Simulation summary

* reduced-density amorphous InGaZnO4 (ρ = 5.24 g cm⁻³), In atom (neighbours O at 2.08, 2.09, 2.12 and 2.23 Å; H at 1.84 Å; nearest metal Zn at 2.92 Å; 1.84 Å from the defect) at interstitial H (charge -1; as H on metal; nearest metals In at 1.8 Å, In at 1.9 Å, Zn at 2.8 Å, Zn at 3.0 Å and Zn at 3.3 Å): LAK ΔSCF on r2SCAN geometries (remark: not checked against measurements; a learned potential made the glass; usually not the lowest form at this charge; includes a lasting rearrangement of the glass; without the cell's charged background, about 0.2 eV higher per unit of positive charge) In 3d BE shift vs. mean In BE of the defect-free film -0.56 eV